aqueous HCl + Sn(OH)2(CH3)(OSn(OH)3) reaction that gives Sn(OH)3(CH3) + SnCl(OH)3, undissociated solutes at 1 mol L⁻¹ in pure water, no explicit solvent molecules | ωB97M-V/SMD//B3LYP-D4 (remark: checked against only a few measurements) | Gibbs free energy change for the reaction at 25 °C: -60.9 kJ mol⁻¹ | ΔE_rxn (electronic): -46.4 kJ mol⁻¹
orthorhombic dicobalt phosphide | r2SCAN+rVV10//rev-vdW-DF2 (remark: not checked against measurements) | formation energy per atom (from solid Co and black phosphorus): -0.43 eV atom⁻¹
In-Ga-O in the amorphous phase (In:Ga at. ratio 1:5), Ga atom (neighbours O at 1.76, 1.83, 1.85 and 1.90 Å; nearest metal Ga at 2.97 Å; 4.24 Å from the defect) at an O vacancy (charge +1; the missing O was bonded to 1 In and 2 Ga; nearest metals Ga at 2.1 Å, In at 2.1 Å, Ga at 2.6 Å, Ga at 2.9 Å and Ga at 3.4 Å) | DFT-r2SCAN (remark: not checked against measurements; a learned potential made the glass; it may ionize in a larger cell; this method's Ga and In couplings were 30 to 70% too small in two measured radicals; the isotropic part lacks core polarization; this form is never the stable one in HSE06) | ⁶⁹Ga isotropic HFC constant: 158 MHz | ⁶⁹Ga principal HFCC (smallest in magnitude): 153 MHz | principal ⁶⁹Ga hyperfine coupling constant of intermediate magnitude: 153 MHz | principal ⁶⁹Ga hyperfine coupling constant of largest magnitude: 168 MHz
m-hafnia, ruthenium incorporated on the hafnium sublattice (RuHf), charge +1, spin 3/2, about C1 symmetry, nucleus: Ru with 6 O at 1.87 to 2.06 Å, part of the defect and with the most spin | r2SCAN on HSE06 geometries (remark: not checked against measurements) | e²Qq/h for ¹⁰¹Ru: 54.7 MHz
dissociative electron attachment to gas-phase IrCl(PF3) yielding Cl⁻ and Ir(PF3) | CCSD(T)//ωB97X-D3(BJ) (remark: not checked against measurements) | E_th (thermochemical, 0 K): -0.30 eV
hydrogenated a-SiCN containing 39 atom % H (Si36N22C28H54 supercell), reaction Si-H + H2 → Si-H + H2 of one molecule with one Si-H bond, r(Si–H) = 1.48 Å, one bond selected for low E_TS, attacked Si CN = 1 (H) + 3 (C), leaving H CN = 1 (Si) | r2SCAN+rVV10 (remark: the glass is a bond-switching model; other bonds change too; the highest of 2 saddles; rough, as the saddle's unstable mode wasn't resolved) | ΔE_ZPE at the TS (vs. free gas + empty glass): 0.11 eV
freestanding (101)-oriented rutile TiO2 (P42/mnm) film 7 cation layers thick, before adsorption | r2SCAN+rVV10 (remark: not checked against measurements) | mean nearest-neighbor cation–anion distance in cation layer 1 from the surface (two-face average): 1.878 Å | mean nearest-neighbor cation–anion distance in cation layer 2 from the surface (two-face average): 1.945 Å | mean nearest-neighbor cation–anion distance in cation layer 3 from the surface (two-face average): 1.953 Å | mean nearest-neighbor cation–anion distance in cation layer 4 from the surface (two-face average): 1.951 Å
Si dangling bond (backed by two Ge and one O) with added Br near the interface of HfO2/SiO2 on Si0.75Ge0.25(001) strained to Si, 0.4 Å deep in Si0.75Ge0.25 from interface 4, the bottom (001) face of Si0.75Ge0.25 in contact with SiO2 | HISS (remark: one site in one model; shallow levels aren't counted; a lower structure may be missing) | stable charge state for E_F from E_V to E_C in Si0.75Ge0.25: 0.00 e
Ni(acac)2 adsorbed on hydroxylated α-Al2O3(0001), with 15.3 bridging OH per nm², coverage 0.73 per nm², intact | HSE06-D3//r2SCAN+rVV10 (remark: not checked against measurements) | adsorption energy, defined as E(adsorbate/surface) − E(surface) − E(free adsorbate): -1.86 eV
NiSi (space group Pnma), free-standing 0.56 nm thick (001) film, 8 atomic layers, both faces Si-terminated and cut 0.59 Å above the next Ni layer | PBEsol on rescaled r2SCAN geometries (remark: this method missed its lab check on elements' work functions) | work function: 4.34 eV
bare W(110) slab, C atom (in C2H5S; bonded to 3 H and C) of the adsorbed product of the step EtSH → SEt* + H* (EtSH dissociates at a bond to H), surface concentration Γ = 0.88 nm⁻² | r2SCAN ΔSCF on r2SCAN+rVV10 geometries (remark: not checked against measurements; the product may have lower forms) | core-level C 1s binding-energy shift (relative to C bonded to 3 H and C in gaseous EtSH, after adding the adsorbate-free surface's work function): -0.93 eV | initial-state part of the C 1s shift (relative to C bonded to 3 H and C in gaseous EtSH, after adding the adsorbate-free surface's work function): 1.07 eV | final-state (screening) part of the C 1s shift (relative to C bonded to 3 H and C in gaseous EtSH, after adding the adsorbate-free surface's work function): -2.00 eV
amorphous InGaZnO4 of low density (4.75 g/cm³), Ga atom (bonded to 4 O; 3.37 Å from the defect) at interstitial H (charge -1; as H on metal; nearest metals In at 1.9 Å, Zn at 1.9 Å, In at 2.3 Å, Ga at 3.1 Å and In at 3.3 Å) | DFT-r2SCAN (remark: not checked against measurements; a learned potential made the glass; usually not the lowest form at this charge; includes a lasting rearrangement of the glass; without the cell's charged background, about 0.2 eV higher per unit of positive charge; with the core hole its sign may differ) | initial-state contribution to the Ga 1s binding energy shift from the average over Ga atoms in the defect-free film: 0.17 eV | change in the atom's initial-state Ga 1s binding energy on introducing the defect: 0.04 eV